KAuSe (Cmcm); MS2; hole conductivity effective mass (directional harmonic mean): 0.842 mₑ
IrPO4 (I41md, tetragonal); WC; hole conductivity effective mass (directional harmonic mean): 1.872 mₑ
Mg2Sb2O7 (C2/m); optB86b-vdW+U; hole conductivity effective mass (directional harmonic mean): 4.164 mₑ
Mo3WS12 (P4, tetragonal); r²SCAN+D3(BJ); hole conductivity effective mass (directional harmonic mean): 2.297 mₑ; frequency of the highest optical mode at Γ in the computed cell: 565.4 cm⁻¹
Bi4AsPSe3S (Cm, monoclinic); DFT (r2SCAN); hole conductivity effective mass (directional harmonic mean): 0.273 mₑ; frequency of the highest optical mode at Γ in the computed cell: 349.8 cm⁻¹; alloy formation enthalpy from the Cm parent compounds Bi4As2Se3S and Bi4P2Se3S: 3.811 meV atom⁻¹
InGaAs2O8 (P-1, triclinic); optB86b-vdW; hole conductivity effective mass (directional harmonic mean): 1.492 mₑ
Li2MgCl4 (Cmmm, orthorhombic); DFT-PBEsol (remark: doubtful); hole conductivity effective mass (directional harmonic mean): 1.459 mₑ
MgLu2SiO6 (R-3, rhombohedral); DFT (r2SCAN) (remark: doubtful); hole conductivity effective mass (directional harmonic mean): 2.254 mₑ